DFT results

ZnInGaO4 (space group R3m), Cd on Ga's site / DD-RSH-CAM / dNN(Cd–O) at q = +1: 2.04 Å / displacement of Cd from the lattice site in charge state +1: 0.51 Å / dNN(Cd–O) at q = 0: 2.10 Å / displacement of Cd from the lattice site in charge state 0: 0.08 Å / dNN(Cd–O) at q = -1: 2.15 Å / displacement of Cd from the lattice site in charge state -1: 0.04 Å
α-quartz silicon(IV) oxide, Cd atom occupying a Si lattice site (CdSi) / r²SCAN (remark: this charge state isn't settled) / dNN(Cd–O) at q = +3: 2.10 Å / displacement of Cd from the lattice site in charge state +3: 2.25 Å / dNN(Cd–O) at q = +2: 2.04 Å / displacement of Cd from the lattice site in charge state +2: 2.10 Å / dNN(Cd–O) at q = 0: 2.00 Å / displacement of Cd from the lattice site in charge state 0: 0.56 Å
rutile SnO2 (space group P42/mnm), Cd on Sn's site / r²SCAN / dNN(Cd–O) at q = 0: 2.13 Å / displacement of Cd from the lattice site in charge state 0: 0.00 Å / dNN(Cd–O) at q = -1: 2.15 Å / displacement of Cd from the lattice site in charge state -1: 0.00 Å / dNN(Cd–O) at q = -2: 2.18 Å / displacement of Cd from the lattice site in charge state -2: 0.00 Å
cuprite red copper oxide, Cd atom occupying a Cu lattice site (CdCu) / r²SCAN / dNN(Cd–O) at q = +1: 2.13 Å / displacement of Cd from the lattice site in charge state +1: 0.01 Å / dNN(Cd–O) at q = 0: 2.23 Å / displacement of Cd from the lattice site in charge state 0: 0.54 Å / dNN(Cd–O) at q = -1: 2.31 Å / displacement of Cd from the lattice site in charge state -1: 0.43 Å